We ran DFT-LDA on K₂Tl₃InI₆ in C2 and found that its computed Eg is 2.3 eV. We ran HSEsol on Ta₂CrIr in P4/mmm (at 8 GPa) and found that its computed Eg is 0.0 eV. We ran LDA+U on TiO₃ in P6₃22 (on the lattice of IrO3) and found that its computed Eg is 0.0 eV. We ran HSE06 hybrid DFT on CsRbAu2Te2Se4 in C2 and found that its computed Eg is 1.8 eV.